Simulation summary

Calculations on Pb<sub>2</sub>CdS<sub>2</sub>Se (P3m1) with r2SCAN+SOC yield a volume of 25.3 A^3/atom.
With HSE12s, we obtain for Ti<sub>2</sub>Pd<sub>2</sub>GeSi (R3m) a computed minimum direct energy gap of 1.498 eV.
Calculations on CdAlBiSe (R3m) with PBEsol yield an enthalpy of formation of -0.26 eV per atom.
With rMS-RPBEl, we obtain for In<sub>2</sub>AsSb (P4/nmm) a volume of 26.5 A^3/atom.
Calculations on CoCuAl (P4/nmm) with r2SCAN yield a theoretical density of 6.936 g/cm3, a mean nearest-neighbour (NN) spacing of 2.478 Å, a lattice parameter along the a axis of 2.920 Å, a unit-cell edge length c of 8.393 Å and a mean distance between the cobalt site and the 14 closest atoms of 2.638 Å.
Calculations on BaCa<sub>4</sub>Cd (P4/mmm) with r2SCAN yield a N(E) within ~0.2 eV of E<sub>F</sub> of 1.076 states/eV per atom.
Calculations on InGaF6 (R-3) with PBEsol yield a volume of 13.3 A^3/atom.
With r2SCAN, we obtain for YSc<sub>2</sub>InN<sub>4</sub> (I-4m2) a hole conductivity effective mass (directional harmonic mean) of 0.422 m0.